At the SevenNet-l3i5 (machine-learned potential) level, La3Co3Bi [P63/m] shows a second-order elastic constant C44 of 17.46 GPa, a Voigt-Reuss-Hill Poisson ratio ν_VRH of 0.337, a longitudinal acoustic velocity (polycrystalline average) of 3.205 km s⁻¹, an aggregate shear-wave velocity VS of 1.590 km s⁻¹ and a Debye temperature derived from elastic moduli of 180.5 K.
According to DFT-LDA, the Ni7Co4Fe(001) surface [P-1, triclinic] (12.0 Å film) (remark: doubtful: it includes the strain energy of another functional's geometry) has a surface formation energy of 2.91 J/m^2.
At the r²SCAN level, a neutral La antisite on the K site (site 1 of 2) in LaK2RbI6 [R3, rhombohedral] (30-atom cell) shows a mean radial shift ⟨Δr⟩ of the defect's first neighbours (negative if inward) of -0.200 Å and a maximum host-atom displacement of 0.475 Å.
At the GGA-PBEsol level, Cu7Ag3 [P4/mmm, tetragonal] shows an atomic volume of 12.9 Å³ per atom.
According to HSE, Zn4AuCa5 [P4/mmm, tetragonal] has an electronic density of states near the Fermi level (within about 0.2 eV) of 0.570 states/eV per atom.
At the GGA-PBEsol level, Zr at the Ta position in CuTa3 [Pm-3n, cubic] (1 in 24) shows a ΔE_sub of -0.05 eV.
According to MACE-MPA-0 (machine-learned potential), Zn4Cu2La [I4/mmm, tetragonal] (remark: without LO-TO splitting) has a highest-frequency Γ mode without LO–TO splitting of 196 cm⁻¹.
At the WC level, a neutral Se vacancy (site 1 of 6) in Cd7Se6Te [R3m, rhombohedral] (42-atom cell, from the pure elements) (remark: doubtful: it includes the strain energy of another functional's geometry) shows a formation energy of 2.74 eV.
At the LAK level, In2NSb [Pmc21, orthorhombic] shows an electronic density of states near the Fermi level (within about 0.4 eV) of 0.161 states/eV per atom.
At the r²SCAN level, a neutral Au antisite on the Al site in AlAu2 [I41/amd, tetragonal] (30-atom cell, Au-rich) shows a formation energy of 0.25 eV.
At the DFT-LDA level, a neutral Ga vacancy (site 3 of 3) in Ga6Fe6Y [Immm, orthorhombic] (26-atom cell) shows an electronic density of states near the Fermi level (within about 0.4 eV) of 0.662 states/eV per atom, a degree of spin polarisation around EF of -29.28 %, a net spin magnetisation per cell of 22.71 Bohr magnetons and a max. atomic spin moment ms of 2.085 Bohr magnetons.
According to GGA-PBEsol, B at the N position (next to 3 Hf and 3 Sc) in Hf3Sc5N8 [R-3m, rhombohedral] (1 in 16) has an electronic density of states near the Fermi level (within about 0.4 eV) of 0.170 states/eV per atom.
According to DFT-LDA, the neutral P self-interstitial in Ga3P2As [Pmn21, orthorhombic] (24-atom cell, from the pure elements) (remark: doubtful: it includes the strain energy of another functional's geometry) has a formation energy of 3.01 eV.
At the rVV10 level, a neutral interstitial H atom in MoReV2S8 [Pmm2, orthorhombic] (24-atom cell) shows an electronic density of states near the Fermi level (within about 0.4 eV) of 0.194 states/eV per atom.
According to r²SCAN, a neutral vanadium antisite on the Ir site in IrV7 [I4/mmm, tetragonal] (32-atom cell, V-rich) has a formation energy of -0.07 eV.
At the r²SCAN level, Co7AlSi8 [P1, triclinic] (middle pair) shows a theoretical energy of the lowest unoccupied state relative to the highest occupied state of 0.000 eV.